Computed values

Task: estimate the r²SCAN result for silicon on the gallium site (SiGa) in monoclinic GaAl3P3As [Cm, monoclinic] (1 out of 4).
Answer: a-axis length 12.94 Å, lattice constant b 3.892 Å, c 6.739 Å, average distance from the dopant site to its 4 nearest neighbors 2.309 Å and relative variation of the volume per atom -0.871 %

Task: estimate the r²SCAN result for In4Ga2P3Sb3 [P1].
Answer: a-axis length 6.076 Å, lattice constant b 6.112 Å and c 9.536 Å

Q: What does r²SCAN give for yttrium on the tantalum site (YTa) in beta-ditantalum nitride (1 out of 18)?
A: The a-axis length is 5.325 Å, the c is 4.959 Å, the average distance from the dopant site to its 3 nearest neighbors is 2.282 Å and the relative variation of the volume per atom is 1.907 %.

Q: What does HSE give for zinc on the aluminum site (ZnAl) (site 3 of 3) in orthorhombic Sc2InAl3N6 (scandium indium aluminum nitride) [Pmm2, orthorhombic] (1 out of 12)?
A: The a-axis length is 3.029 Å, the lattice constant b is 4.386 Å, the c is 9.109 Å, the average distance from the dopant site to its 6 nearest neighbors is 2.159 Å and the relative variation of the volume per atom is 0.720 %.